- cubic NiAl (Pm$\bar{3}$m), interstitial C atom, ground-state site, C source: CH$_4$, by-product: H$_2$: r²SCAN+rVV10 on rescaled r²SCAN geometries (remark: not checked against measurements) solution energy (without zero-point energy) 4.37 eV, solution energy (with zero-point energy from r2SCAN) 3.82 eV
- excess Mg atom in non-crystalline Si$_2$N$_2$O, in the 0 charge state, mean over the most stable site of each cell: r2SCAN (remark: not checked against measurements; a learned potential made the glass; the guest binds to a flaw of the glass in some cells; the glass settled further in some cells) solution energy (against bulk Mg) -0.98 eV, solution energy (against a free Mg atom) -2.69 eV
- hydrogenated amorphous silicon-carbon alloy (a-SiC:H) with 42 at.% H (model composition Si$_{40}$C$_{44}$H$_{60}$), one H2 molecule, lowest-energy solute site in one amorphous cell, centred 2.37 Å from the nearest atom of the solute-free host, minimum solute–host separation r(H–H) = 2.32 Å: r²SCAN+rVV10 (remark: not checked against measurements; the glass is a bond-switching model) solution energy (from the free gas, negative if bound) -0.11 eV, zero-point correction to the solution energy 0.06 eV
- excess Cu atom in non-crystalline La$_2$Hf$_2$O$_7$, q = +2, E$_F$ = E$_g$/2 above the VBM, average of the lowest-energy sites of all cells: PBEsol on r²SCAN geometries (remark: not checked against measurements; a learned potential made the glass) solution energy (against bulk Cu) 1.96 eV, solution energy (against a free Cu atom) -2.12 eV
- an extra Ir atom in hydrogenated amorphous silicon carbonitride (SiCN:H) with 39% H, charge +1, Fermi level at mid-gap, mean over cells' lowest sites: DD-PBE0 on r²SCAN geometries (remark: not checked against measurements; the glass is a bond-switching model; the glass settled further in some cells) solution energy (against a free Ir atom) -4.43 eV
- tetragonal CuAl$_2$ (I4/mcm), interstitial I atom, ground-state site, I source: HI, by-product: H$_2$: RPBE on rescaled r²SCAN geometries (remark: not checked against measurements; the small cell strains the interstitial, raising its energy) solution energy (without zero-point energy) 4.03 eV, solution energy (with zero-point energy from r2SCAN) 4.04 eV
- a-Si$_2$N$_2$O, one Ar atom, most favorable site in one cell, center to nearest glass atom 2.67 Å before insertion, shortest contact after insertion 2.79 Å for Ar–O: rev-vdW-DF2 on r²SCAN+rVV10 geometries (remark: not checked against measurements; a learned potential made the glass) solution energy (from the free gas, negative if bound) 0.20 eV
- interstitial Na impurity in carbon-doped silicon oxide (SiCOH) with 2 CH3 per 3 Si, q = +1, E$_F$ = E$_g$/2 above the VBM, average of the lowest-energy sites of all cells: r2SCAN (remark: not checked against measurements; the glass is a bond-switching model) solution energy (against bulk Na) -1.38 eV, solution energy (against a free Na atom) -2.46 eV
- an extra Ga atom in amorphous sp²-bonded BN, charge +1, Fermi level at mid-gap, mean over cells' lowest sites: HSE06 on r²SCAN geometries (remark: not checked against measurements; the glass is a bond-switching model; the glass settled further in some cells) solution energy (against a free Ga atom) -3.06 eV
- cubic ZrN (Fm$\bar{3}$m), interstitial Li atom: PBEsol on r²SCAN geometries (remark: not checked against measurements) solution energy (against bulk Li) 4.04 eV
- tetragonal Mo$_2$N (I4$_1$/amd), W at the Mo position, chemical potentials bounded by the elemental phases or spontaneous vacancy formation, competing compounds not considered: PBEsol on r²SCAN geometries (remark: not checked against measurements; the host's order may not be its lowest; the perfect host can distort, which makes this less sure; may not be converged with the cell's size) solution energy (Mo-rich, W from bulk W) -0.37 eV, solution energy (N-rich, W from bulk W) -0.67 eV
- hexagonal Ta$_2$AlC (P6$_3$/mmc), interstitial Co atom: r2SCAN (remark: not checked against measurements) solution energy (against bulk Co) 0.83 eV
- cubic NbC (Fm$\bar{3}$m), Ru at the Nb position, chemical potentials bounded by the elemental phases or spontaneous vacancy formation, competing compounds not considered: optB86b-vdW on r²SCAN geometries (remark: not checked against measurements) solution energy (Nb-rich, Ru from bulk Ru) 2.04 eV, solution energy (C-rich, Ru from bulk Ru) 1.92 eV
- excess Na atom in non-crystalline CaMgSi$_2$O$_6$, q = +1, E$_F$ = E$_g$/2 above the VBM, average of the lowest-energy sites of all cells: DD-PBE0 on r²SCAN geometries (remark: not checked against measurements; a learned potential made the glass) solution energy (against a free Na atom) -3.30 eV
- TaC (Fm-3m), interstitial Zn: RPBE on r²SCAN geometries (remark: not checked against measurements) solution energy (against bulk Zn) 8.20 eV
- excess Ta atom in non-crystalline Ta$_4$N$_5$, geometry-optimized from the largest cavities, site average: RPBE on r²SCAN geometries (remark: not checked against measurements; a learned potential made the glass; the glass settled further at some sites) solution energy (against bulk Ta) 0.35 eV